Computed values

TlCoIrCl6 (C2) by r²SCAN+U+rVV10 → density of states effective mass for electrons 14 m_0, effective DOS N_c (T = 300 K) 1.4e+21 per cm³, CB1–CB2 separation within the CBM spin channel 0.08 eV, effective hole mass 3.5 m_0, m_dh* 7.0 m_0, effective density of states for holes at T = 300 K 4.6e+20 per cm³
Tl3Tb2YS6 (C2/m) by r²SCAN+rVV10 → density of states effective mass for electrons 2.7 m_0, effective DOS N_c (T = 300 K) 1.1e+20 per cm³, energy separation between the two lowest conduction bands 0.03 eV, effective hole mass 0.36 m_0, m_dh* 0.40 m_0, effective density of states for holes at T = 300 K 6.3e+18 per cm³